Computed values

crystal, symmetry, system, theory, remark, result
amorphous indium gallium oxide with an atomic In:Ga ratio of 2:1, -, "In atom (neighbours O at 2.04, 2.06, 2.14, 2.28 and 2.30 Å; nearest metal Ga at 3.29 Å; 5.08 Å from the defect) at an O vacancy (charge +1; the missing O was bonded to 1 In and 2 Ga; nearest metals Ga at 2.1 Å, Ga at 2.5 Å, In at 2.6 Å, In at 3.3 Å and Ga at 3.3 Å)", HSE06 on r2SCAN geometries, not checked against measurements; a learned potential made the glass; it may ionize in a larger cell; this method's Ga and In couplings were 30 to 70% too small in two measured radicals; the isotropic part lacks core polarization; this form is never the stable one in HSE06, isotropic ¹¹⁵In hyperfine coupling 254 MHz; principal ¹¹⁵In hyperfine value (smallest in size) 250 MHz; principal ¹¹⁵In hyperfine value (middle in size) 250 MHz; principal ¹¹⁵In hyperfine value (largest in size) 261 MHz
gas-phase reaction WBr4 + SiH4 → WHBr3 + SiH3Br, -, -, CCSD(T)//PBE0-D3(BJ), not checked against measurements, reaction enthalpy at 298 K 36.0 kJ/mol
Me-amd adsorbed on Al/Co-terminated CoAl(110), -, "Me-amd: N,N'-dimethylacetamidinate", optB88-vdW//rev-vdW-DF2, the same calculation in rev-vdW-DF2 missed its lab check, "formation energy (against CH4(g), NH3(g) and H2(g)) 2.75 eV"
(001) face of bare monoclinic HfO2, -, "ordered monolayer of the sulfonic acid C18H38O3S (R-SO3H → RSO3* + H*, R = octadecyl, H* on a surface anion), molecules packed at 3.79 per nm², 1 to a cell", rev-vdW-DF2, this kind of calculation missed its lab check; such changes were mostly too negative, "change in work function on coating (the step in the vacuum level, with no band bending) -1.28 eV"
α-cristobalite SiO2(101) with 4.9 single silanols per nm², -, "etch step (*O)3GeF + HF(g) → (*O)2GeF2 + *OH (HF breaking the Ge-O back bond; Ge in place of the reacting Si atom), 1.63 nm² cell", RPBE//r2SCAN+rVV10, not checked against measurements, "adsorption energy before reaction (negative if bound) -0.35 eV; reaction energy (from the separated reactants to the product) 0.05 eV; reaction energy (from the separated reactants to the product, at the best site found) 0.06 eV"
amorphous indium gallium oxide with an atomic In:Ga ratio of 1:1, -, "In atom (neighbours O at 2.04, 2.16, 2.16 and 2.17 Å; nearest metal Ga at 3.41 Å; 2.03 Å from the defect) at an O vacancy (charge +1; the missing O was bonded to 3 In; nearest metals In at 2.0 Å, In at 2.0 Å, In at 2.4 Å, Ga at 3.2 Å and In at 3.5 Å)", HSE06 on r2SCAN geometries, not checked against measurements; a learned potential made the glass; this method's Ga and In couplings were 30 to 70% too small in two measured radicals; the isotropic part lacks core polarization; this form is never the stable one in HSE06, isotropic ¹¹⁵In hyperfine coupling 1473 MHz; principal ¹¹⁵In hyperfine value (smallest in size) 1437 MHz; principal ¹¹⁵In hyperfine value (middle in size) 1443 MHz; principal ¹¹⁵In hyperfine value (largest in size) 1541 MHz
gaseous Ru(CO)3(thf)⁻, -, "doublet, anion of: tricarbonyl(tetrahydrofuran)ruthenium", ωB97X-D3(BJ), -, zero-point energy 3.879 eV
Si(110) slab with H atoms on the remaining surface sites, -, "band of the Si-H stretch of SiH bonded to Si (one mode per cell) at the reacting site after the step SiH3* → SiH* + H2(g) (at two bonded surface atoms (Si-SiH3 and Si-H)), 1.3 nm² supercell", r2SCAN+rVV10, the product may have lower forms, harmonic wavenumber 2021 cm-1; anharmonic wavenumber (Morse estimate) 1942 cm-1; harmonic wavenumber with D in place of H 1453 cm-1
layer of O adatoms on the Al-terminated (110) surface of Al3Ti, -, 1.4 nm² surface supercell, RPBE//rev-vdW-DF2, not checked against measurements, "mean formation energy per adsorbate (0.7 per nm², against O2(g)) -3.74 eV"
the gas-phase dissociative ionization e⁻ + AlH2(iBu) → AlH(iBu) + H⁺ + 2 e⁻, -, -, r2SCAN-D4//ωB97X-D3(BJ), not checked against measurements, thermochemical threshold energy at 0 K 17.01 eV
B2 NiAl, Pm-3m, Sb on Ni's site, RPBE, not checked against measurements, relaxation volume 17.2 Å³; slope of the formation energy with tensile biaxial strain in the (001) plane -110 meV/%; slope of the formation energy with tensile strain under uniaxial stress along [100] -33 meV/%
O adlayer on the Ru(10-11) surface, -, 0.93 nm² surface supercell, r2SCAN+rVV10//rev-vdW-DF2, "the surface itself rearranges; a forced packing, past saturation", "mean formation energy per adsorbate (16.2 per nm², against O2(g)) -2.05 eV"
wurtzite gallium nitride, -, "Li-F pair (Li(Ga)–F(N)), energetically preferred configuration in each charge state", HSE, not checked against measurements, lowest principal value of the elastic dipole (positive if it expands the crystal) (charge 0) 4.4 eV; middle principal value of the elastic dipole (positive if it expands the crystal) (charge 0) 5.4 eV; highest principal value of the elastic dipole (positive if it expands the crystal) (charge 0) 5.5 eV
"Bi/1H-TaS2 monolayer with one upper-face S monovacancy (one Bi atom, no substrate)", -, "adsorption from the upper side, 47 sheet atoms per supercell", rev-vdW-DF2, -, work function (on the atom's side) 5.73 eV
homogeneous gas-phase silylation step SiCl(CH3)3 + Si2H6 → CH3Si(CH3)2SiH3 + SiH3Cl, -, -, PW6B95-D3(BJ)//ωB97X-D3(BJ), not checked against measurements, reaction enthalpy at 298 K 30.5 kJ/mol
gaseous AlH2(iPr), -, -, PBE0-D3(BJ), -, dipole moment 0.72 D; HOMO energy -7.17 eV; theoretical HOMO-LUMO gap 5.76 eV; zero-point energy 276.3 kJ/mol; standard entropy at 298 K 336 J/(mol K); harmonic wavenumber of the strongest infrared band 1895 cm-1